Simulation summary

With WC, we obtain for NaLiTaNbO6 (Cm) (remark: doubtful: it includes the strain energy of another functional's geometry) a Li₂TaNbO₆–Na₂TaNbO₆ mixing energy (Amm2 endmembers as reference) of 2.839 meV per atom.